HSE gives a defect pair of hafnium-site aluminum and hafnium-site tungsten in monoclinic hafnia (charge -2, spin 3/2, about C1 symmetry, nucleus: O with 3 Hf at 2.07 to 2.12 Å, 2.8 Å from the atom with the most spin) a net p spin on the atom (in its PAW sphere) of 0.021 electrons. ωB97M-V//ωB97X-D3(BJ) predicts that TaI5 + TiCl4 → TaClI4 + TiCl3I (gas-phase ligand exchange) (remark: not checked against measurements) has a transition-state enthalpy at 298 K (relative to the separated reactants, singlet path, step 2 of 2) of -16.0 kJ/mol. ωB97X-D3(BJ) gives the pre-reactive complex of the abstraction CoH(PF3)4 + Cl → Co(PF3)4 + HCl in the gas phase (doublet) a net spin population on the first reactant's atoms of 0.83. LAK with a full core hole on r2SCAN geometries predicts that an O atom (neighbours Zn at 2.01 Å (which has 3 O), In at 2.12 Å (5 O), In at 2.15 Å (6 O), In at 2.30 Å (6 O); 2.71 Å from the defect) at an O vacancy (charge 0; the missing O was bonded to 2 In, 1 Ga and 1 Zn; nearest metals Zn at 1.6 Å, Ga at 1.7 Å, In at 2.4 Å, In at 2.6 Å and In at 3.5 Å) in amorphous In-Ga-Zn-O (In:Ga:Zn = 2:3:1) (1 eV broadening, energy scale calibrated to ZnO's measured peak) (remark: not checked against measurements; a learned potential made the glass) has a peak cross-section of the O K-edge absorption (1st of 2 peaks) of 1.12 Mb and a peak cross-section of the O K-edge absorption (2nd of 2 peaks) of 0.74 Mb. r2SCAN+rVV10 gives the reaction Si-O + CH3OH → Si-OCH3 + H-O of one molecule with one Si-O bond in amorphous HfSiO4 (at one 1.6 Å bond picked for a low transition state, with the attacked Si bonded to 4 O, and the leaving O to 1 Si and 1 Hf at an angle of 151° to the bond) (remark: a learned potential made the glass; the attacked bond doesn't fully break) a theoretical gap of the cell at Γ (at the transition state) of 4.24 eV and a theoretical gap of the cell at Γ (in the product) of 4.60 eV. r2SCAN+rVV10 predicts that the reaction O-H* + B(OEt)3 → O-B(OEt)2* + EtOH (first ligand exchange) on hydroxylated α-Al2O3(0001), with 15.3 bridging OH per nm² (1.37 nm² cell) has a highest occupied level of the slab (before the step, relative to vacuum) of -5.57 eV, a lowest unoccupied level of the slab (before the step, relative to vacuum) of -0.60 eV and a change in the cell's outward dipole (at the transition state, from the surface before the step) of -0.10 e Å. r2SCAN on r2SCAN+rVV10 geometries predicts that an N atom (bonded to 2 C and Mo, and to Cu of the surface; one of 2 alike) of intact adsorbed Mo(NtBu)2(NMe2)2 on clean Cu(111) (coverage 0.67 per nm²) has a Bader charge of N (ground state) of -1.18 e, a Bader charge of N (with the core hole, counting its charge) of -1.17 e and an adsorbate's gain of Bader electrons with the core hole (which overstates the charge transfer) of 0.66. r2SCAN-D4//ωB97X-D3(BJ) predicts that the gas-phase dissociative ionization e⁻ + Pt(MeCp)HMe2 → Pt(MeCp)HMe + CH3⁺ + 2 e⁻ (remark: not checked against measurements) has a thermochemical threshold energy at 0 K of 12.30 eV.